When Y2Ni3AsCl in R3m is calculated with MACE-MPA-0 (machine-learned potential) (remark: without LO-TO splitting), the top optical phonon is 239 cm-1.